Computed values

compound & system & functional & remark & result \\
\hline
α-Al2O3 & Co_i defect, q = -1 & r²SCAN & such values missed their lab check, which had only other elements & initial-state Al 2p BE shift vs. pristine bulk (one atom, 2.1 Å from defect center) -1.42 eV; initial-state Al 2p BE shift vs. pristine bulk (one atom, 2.2 Å from defect center) -0.75 eV; initial-state Al 2p core-level binding-energy shift relative to the perfect crystal (single atom 2.3 Å from the defect center, lower value of the 2 inequivalent sites at that distance) -0.73 eV; Al 2p BE shift vs. defect-free bulk in the initial-state approximation (single atom 2.3 Å from the defect centre, higher-valued of 2 environments at this distance) -0.62 eV; initial-state Al 2p BE shift vs. pristine bulk (one atom, 2.5 Å from defect center) -0.29 eV; initial-state Al 2p BE shift vs. pristine bulk (one atom, 2.9 Å from defect center) -0.48 eV \\
indium gallium oxide (amorphous, 1 In per 1 Ga) & O atom (bonded to 3 In and 1 Ga; 2.76 Å from the defect) at an O vacancy holding one H (charge -1; as H on metal; the missing O was bonded to 3 In and 1 Ga; nearest metals Ga at 1.7 Å, In at 2.0 Å, In at 2.4 Å, In at 2.7 Å and In at 2.9 Å) & r²SCAN & not checked against measurements; a learned potential made the glass; the structure isn't a minimum in HSE06; it may ionize in a larger cell; metals trap two of the electrons, and in HSE06 such forms are almost never as stable as charge +1; without the cell's charged background, about 0.2 eV higher per unit of positive charge; with the core hole its sign may differ & initial-state O 1s core-level binding energy shift relative to the O average in the defect-free film -0.01 eV; change in the atom's initial-state O 1s binding energy on introducing the defect -0.06 eV \\